DFT results

r2SCAN+rVV10 gives the reaction [C4H9S]* + TaCl5 → Cl* + [C4H9S]TaCl4 at a full inhibitor layer of butanethiol (bound by BuSH → C4H9S* + ½ H2; 5.7 per nm²) on clean Ru(0001) (1.57 nm² supercell) (remark: not checked against measurements) a reaction energy including product desorption, relative to the separated reactants of 1.96 eV.
r2SCAN+rVV10 predicts that the reaction C4H11O3Si* + H2O → Si(nBu)(OH)3 + OH* at a full inhibitor layer of butyltrihydroxysilane (bound by Si(nBu)(OH)3 + OH* → SiC4H11O3* + H2O; 4.2 per nm²) on amorphous HfO2 with 6.7×10¹⁴ OH/cm² (1.19 nm² supercell) (remark: this method missed its lab check on layers' densities and losses; one patch of a glass that a learned potential made; the reference surface relaxed to a lower form) has an E(adsorbed products) − E(separated reactants) of -0.10 eV, a reaction energy including product desorption, relative to the separated reactants of 1.32 eV and a gaseous product desorption energy of 1.42 eV.
optB88-vdW//r2SCAN+rVV10 gives the reaction C3H9Si* → CH3* + C2H6Si* at a full inhibitor layer of chlorotrimethylsilane (bound by SiMe3Cl → SiC3H9* + Cl*; 2.0 per nm²) on clean W(110) (1.48 nm² supercell) (remark: r2SCAN+rVV10 missed its lab check on layers' densities and losses; the products may lie far above their lowest places) an energy change of reaction, with the products still adsorbed of 0.51 eV.
HSE06-D3(BJ)//r2SCAN+rVV10 gives the reaction Ru(acac)(CO)2* + H2 → RuH(CO)2* + Hacac on amorphous MoO3 with 4.1 OH per nm² (a model of molybdenum's native oxide), carrying the product of O-H* + Ru(acac)2(CO)2 → O-Ru(acac)(CO)2* + Hacac (1.46 nm² supercell) (remark: not checked against measurements; one patch of a glass that a learned potential made; the precursor's own reaction is doubtful) an E(adsorbed products) − E(separated reactants) of -0.42 eV, a reaction energy including product desorption, relative to the separated reactants of 0.67 eV and a gaseous product desorption energy of 1.08 eV.
r2SCAN+rVV10 predicts that the reaction C4H12NSi* → CH3* + C3H9NSi* at a full inhibitor layer of bis(dimethylamino)dimethylsilane (bound by SiMe2(NMe2)2 → SiC4H12N* + C2H6N*; 1.1 per nm²) on clean TiN(100) (1.78 nm² supercell) (remark: this method missed its lab check on layers' densities and losses; the products may lie far above their lowest places) has an energy change of reaction, with the products still adsorbed of 1.44 eV.
ωB97M-V//r2SCAN+rVV10 predicts that the reaction N-H* + Ru(EtCp)2 → N-Ru(EtCp)* + EtCpH (Ru(EtCp)2 = bis(ethylcyclopentadienyl)ruthenium) at a full inhibitor layer of 1,2-ethanedithiol (bound by ethanedithiol + NH2* → C2H5S2* + NH3; 3.4 per nm²) on amorphous Si3N4 with surface densities of 4.3 NH2 and 4.3 NH per nm² (1.16 nm² supercell) (remark: not checked against measurements; its edge-sharing tetrahedra may be unusually reactive; one patch of a glass that a learned potential made; the reference layer relaxed to a lower form; the slab has a lower form) has an E(adsorbed products) − E(separated reactants) of 2.19 eV.
r2SCAN+rVV10 predicts that the reaction C8H18O3P* → C8H17* + HO3P* at a full inhibitor layer of octylphosphonic acid (bound by OctPO3H2 → PC8H18O3* + ½ H2; 5.4 per nm²) on clean Cu(111) (1.48 nm² supercell) (remark: this method missed its lab check on layers' densities and losses; other bonds change too; the products may lie far above their lowest places) has an energy change of reaction, with the products still adsorbed of 2.61 eV.
rev-vdW-DF2//r2SCAN+rVV10 predicts that the reaction [C8H18O3P]* + Mo(CO)6 → [C8H18O3P]Mo(CO)5* + CO at a full inhibitor layer of octylphosphonic acid (bound by OctPO3H2 + OH* → PC8H18O3* + H2O; 4.1 per nm²) on amorphous SiO2 with 4.1×10¹⁴ OH/cm² (1.45 nm² supercell) (remark: not checked against measurements; one patch of a glass that a learned potential made; the slab has a lower form) has an E(adsorbed products) − E(separated reactants) of 2.93 eV and a reaction energy including product desorption, relative to the separated reactants of 2.57 eV.
optB88-vdW//r2SCAN+rVV10 gives the reaction [C4H9O3P]* + Hf(NMe2)4 → NMe2* + [C4H9O3P]Hf(NMe2)3* (Hf(NMe2)4 = tetrakis(dimethylamido)hafnium) at a full inhibitor layer of butylphosphonic acid (bound by BuPO3H2 → PC4H10O3* + H*; 2.8 per nm²), less one molecule per cell, on (0001) surface of wurtzite CoO bearing 5.7 bridging OH groups per square nanometre, representing cobalt native oxide (1.40 nm² supercell) (remark: not checked against measurements; in the adsorbed product the ligand only bridges to the surface; this method nearly closes the oxide's gap) an E(adsorbed products) − E(separated reactants) of -0.89 eV.
optB88-vdW//r2SCAN+rVV10 gives the reaction O-[C4H12NSi]* + MoO2(acac)2 → O-MoO(acac)2(O[C4H12NSi])* (MoO2(acac)2 = bis(acetylacetonato)dioxomolybdenum) at a full inhibitor layer of bis(dimethylamino)dimethylsilane (bound by SiMe2(NMe2)2 + H* → SiC4H12N* + C2H7N; 1.8 per nm²), less one molecule per cell, on amorphous Al2O3 with 7.2×10¹⁴ OH/cm² (1.11 nm² supercell) (remark: not checked against measurements; one patch of a glass that a learned potential made; the slab has a lower form) an E(adsorbed products) − E(separated reactants) of -1.27 eV.
optB88-vdW//r2SCAN+rVV10 gives the reaction Si-H* + Ru(tmm)(CO)3 → Si-Ru(CO)3(tmm·H)* (Ru(tmm)(CO)3 = tricarbonyl(trimethylenemethane)ruthenium) at a full inhibitor layer of butanethiol (bound by BuSH + NH2* → C4H9S* + NH3; 3.4 per nm²) on Si(100)-(2×1), with one NH2 and one H on each dimer, and every NH2 on the same side of the row (1.18 nm² cell) (remark: not checked against measurements) an E(adsorbed products) − E(separated reactants) of 0.18 eV.
rev-vdW-DF2//r2SCAN+rVV10 gives the reaction MoF6 → MoF5* + F* at a full inhibitor layer of acetic acid (bound by AcOH → C2H3O* + O* + ½ H2; 3.9 per nm²) on bare Mo(110) (1.54 nm² cell) (remark: not checked against measurements; other bonds change too) an E(adsorbed products) − E(separated reactants) of -1.47 eV.